Computed values

Task: estimate the rev-vdW-DF2//r2SCAN+rVV10 result for the reaction SiH3Cl(g) → SiH2Cl* + H* (dissociative adsorption; SiH2Cl goes to the Si rest atom and H to the Si adatom) at an adatom and the nearest rest atom (bare Si and bare Si) on clean Si(111)-2×2 with adatoms (1.54 nm² cell) (remark: not checked against measurements).
Answer: adsorption energy before reaction (negative if bound) -0.40 eV and reaction energy (from the separated reactants to the product) -1.83 eV